Computed values

At the DFT-PBE level, γ′-Pt3Al shows a near-Fermi-level density of states (DOS, window half-width ≈ 0.2 eV) of 0.669 states/eV per atom and an average electron speed at the Fermi level of 3.897 10⁵ m/s.
According to DFT-PBE, the (0001) hcp Cu surface (slab thickness = 10.5 Å) (remark: doubtful) has a near-Fermi-level density of states (DOS, window half-width ≈ 0.2 eV) of 0.358 states/eV per atom.
At the DFT (LDA) level, the (11-20) TaNbC surface in No. 156 (slab thickness = 7.8 Å) shows a near-Fermi-level density of states (DOS, window half-width ≈ 0.2 eV) of 0.620 states/eV per atom.
At the BLYP level, tistarite (Ti2O3) (remark: doubtful) shows a near-Fermi-level density of states (DOS, window half-width ≈ 0.2 eV) of 0.399 states/eV per atom.